Computed values

Within MS2, Nb3V2CN4 (space group Amm2, #38) (under biaxial strain of +4.5% in the (010) plane) is found to have a computed Eg of 0.0 eV.